Within DD-r2SCAN, antisite S on the Zn sublattice in cubic ZnS (net spin 0 μB at charge 0 and 1 μB at charge -1) (remark: a lower electronic state was found; one vibration describes it poorly; such values missed their lab check) is found to have a Huang–Rhys factor S for relaxation in charge state 0 from the geometry of charge state -1 of 52, an effective mode energy in charge state 0, one-dimensional 0/-1 configuration coordinate of 18 meV, a Huang–Rhys factor S for relaxation in charge state -1 from the geometry of charge state 0 of 78, an effective mode energy in charge state -1, one-dimensional 0/-1 configuration coordinate of 16 meV and a 0 K emission peak width (FWHM) for capture of a VBM hole by the -1 charge state of 0.24 eV. Interstitial O next to interstitial O in InGaZnO4 [P2/m] (with its cations ordered, net spin 0 μB at charge +2 and 1 μB at charge +1, in a metastable form at charge +2) was studied in HSE06 (remark: a lower electronic state was found; one charge is never the lowest (negative U); the pair isn't bound at some charges; one vibration describes it poorly; from an extrapolated curve; such values missed their lab check), where its Huang–Rhys factor S for relaxation in charge state +1 from the geometry of charge state +2 equals 100. Interstitial H next to a Si vacancy defect in α-quartz SiO$_{2}$ [P3$_{2}$21] (net spin 0 μB at charge -1 and 1 μB at charge -2) was studied in HSE06 (remark: a lower electronic state was found; one charge is never the lowest (negative U); one vibration describes it poorly; from an extrapolated curve; such values missed their lab check), where its Huang–Rhys factor S for relaxation in charge state -2 from the geometry of charge state -1 equals 150. Within r2SCAN, a P atom occupying a N lattice site in AlN (net spin 0 μB at charge +4 and 1 μB at charge +3) (remark: it has rearranged away from the named sites; the same atoms are lower as another defect; an unsure charge correction; one vibration describes it poorly; one charge would lose its carrier to a band; from an extrapolated curve; such values missed their lab check) is found to have a Huang–Rhys factor S for relaxation in charge state +4 from the geometry of charge state +3 of 18. Within HISS, interstitial Pt in alpha-Al$_{2}$O$_{3}$ (net spin 1 μB at charge +1 and 0 μB at charge 0) (remark: one vibration describes it poorly; such values missed their lab check) is found to have a Huang–Rhys factor S for relaxation in charge state +1 from the geometry of charge state 0 of 70, an effective mode energy in charge state +1, one-dimensional +1/0 configuration coordinate of 26 meV, a Huang–Rhys factor S for relaxation in charge state 0 from the geometry of charge state +1 of 71, an effective mode energy in charge state 0, one-dimensional +1/0 configuration coordinate of 26 meV, a photoluminescence linewidth at 0 K for recombination of a conduction-band electron with the defect in charge state +1 of 0.50 eV and a 0 K emission peak width (FWHM) for capture of a VBM hole by the 0 charge state of 0.51 eV. Within r2SCAN, a Fe atom occupying a La lattice site in A-type La$_{2}$O$_{3}$ (net spin 4 μB at charge -1 and 3 μB at charge -2) (remark: it has rearranged away from the named sites; one vibration describes it poorly; such values missed their lab check) is found to have a Huang–Rhys factor S for relaxation in charge state -1 from the geometry of charge state -2 of 38, an effective mode energy in charge state -1, one-dimensional -1/-2 configuration coordinate of 39 meV and an effective mode energy in charge state -2, one-dimensional -1/-2 configuration coordinate of 19 meV. Within HISS, interstitial N in HfZrO$_{4}$ [Pc] (net spin 0 μB at charge +5 and 1 μB at charge +4, in a metastable form at charge +4) (remark: one charge is never the lowest (negative U); an unsure charge correction; one vibration describes it poorly; a lower structure may be missing; such values missed their lab check) is found to have a Huang–Rhys factor S for relaxation in charge state +5 from the geometry of charge state +4 of 31, an effective mode energy in charge state +5, one-dimensional +5/+4 configuration coordinate of 63 meV, a Huang–Rhys factor S for relaxation in charge state +4 from the geometry of charge state +5 of 110 and an effective mode energy in charge state +4, one-dimensional +5/+4 configuration coordinate of 38 meV. Within r2SCAN, Bi on Si's site next to Bi on Si's site in diamond cubic Si [Fd-3m] (net spin 1 μB at charge +1 and 0 μB at charge 0) (remark: one charge is never the lowest (negative U); it has rearranged away from the named sites; the pair isn't bound at some charges; one vibration describes it poorly; from an extrapolated curve; such values missed their lab check) is found to have a Huang–Rhys factor S for relaxation in charge state 0 from the geometry of charge state +1 of 21.